{"formula": "SiO2(101) (α-cristobalite, single SiOH: 4.9 nm⁻²)", "case": "O atom (in C9H17HfN2O3; bonded to H and O; donating an H bond to O) of the adsorbed product of the step O-Hf(C5H5)(NMe2)2* + O3 → O-Hf(C5H5)(NMe2)(NMeCH2-OOOH)* (earlier: HfCp(NMe2)3 binds at O-H and loses NMe2 as HNMe2), adsorption density 0.61 nm⁻²", "xc": "r²SCAN on r²SCAN+rVV10 geometries", "remark": "the product may have lower forms; less sure, as electrons probably drifted into a level that the hole pulls down", "Bader charge on core-ionised O, counting the hole's positive charge [e]": -0.43, "adsorbate Bader electron gain in the core-hole state (overstates charge transfer)": 0.10}